Simulation summary

| compound | symmetry | system | functional | remark | single-atom hydrogen binding energy in the host [eV] | V(host + one H atom) − V(host) [Å³] | H-induced change in net cell magnetic moment (one atom added) [Bohr magnetons] |
|---|---|---|---|---|---|---|---|
| ErScNi intermetallic | Pnma, no. 62 | point defect Hᵢ | r2SCAN | 4f moments left out | 0.88 | 2.1 | 0.00 |
| Ir₃₂ZnAl₃₁ intermetallic | Im-3m, no. 229 | point defect Hᵢ | r2SCAN | - | -1.58 | 4.6 | 0.00 |